Calculations on a Ni-for-Zr substitution (Ni_Zr) in ZrB2 (P-3m1) (1 out of 18) with GAM yield a density of electronic states g(E) within roughly 0.4 eV on either side of the Fermi level of 0.166 states/eV per atom.
With HSE06 hybrid DFT, we obtain for a Te-for-S substitution (Te_S) (next to 3 Hf and 3 Sc) in Sc3HfC2S2 (P3m1) (1 out of 8) a density of electronic states g(E) within roughly 0.4 eV on either side of the Fermi level of 0.227 states/eV per atom.
Calculations on a neutral vacancy on the Co sublattice (V_Co) in Zr2Co2Au (P4/mbm) (30-atom simulation cell) with HSE06 hybrid DFT yield a density of electronic states g(E) within roughly 0.4 eV on either side of the Fermi level of 0.646 states/eV per atom.
Calculations on a Mn-for-Cu substitution (Mn_Cu) (5-fold site) in Sr2MgCu3As4 (C222) (1 out of 9) with HSE06 hybrid DFT yield a density of electronic states g(E) within roughly 0.4 eV on either side of the Fermi level of 0.098 states/eV per atom, a net spin magnetic moment per cell of 4.514 μB and a largest atomic spin magnetic moment of 4.147 μB.
Calculations on Ta2NiAl3 (R-3m) with r²SCAN+SOC yield a density of electronic states g(E) within roughly 0.4 eV on either side of the Fermi level of 0.524 states/eV per atom.
Calculations on a Sn-for-Fe substitution (Sn_Fe) in Fe3Ge (Pm-3m) (16.7% Sn doping) with DFT (PBEsol) yield a density of electronic states g(E) within roughly 0.4 eV on either side of the Fermi level of 0.819 states/eV per atom, a spin polarisation near the Fermi level of 20.31 %, a net spin magnetic moment per cell of 4.003 μB and a largest atomic spin magnetic moment of 2.640 μB.
Calculations on a Sn-for-Cd substitution (Sn_Cd) in Ba2Cd (I4/mmm) (1 out of 9) with vdW-DF3-opt1 yield a density of electronic states g(E) within roughly 0.4 eV on either side of the Fermi level of 1.022 states/eV per atom.
With optPBE-vdW, we obtain for Ag5Cu2Al7 (P-6m2) a density of electronic states g(E) within roughly 0.4 eV on either side of the Fermi level of 0.288 states/eV per atom.
Calculations on Mo2Al2B7C (Fmm2) (near configuration) with SG4 yield a density of electronic states g(E) within roughly 0.4 eV on either side of the Fermi level of 0.278 states/eV per atom.
With EV93, we obtain for MgCdHf2Bi2 (Cmcm) a density of electronic states g(E) within roughly 0.4 eV on either side of the Fermi level of 0.476 states/eV per atom.
Calculations on TiSn2TaS8 (P2/m) with DFT-LDA (remark: doubtful) yield a density of electronic states g(E) within roughly 0.4 eV on either side of the Fermi level of 0.284 states/eV per atom.
Calculations on Ca2PtPd3Al4 (P-4m2) with optPBE-vdW yield a density of electronic states g(E) within roughly 0.4 eV on either side of the Fermi level of 0.495 states/eV per atom.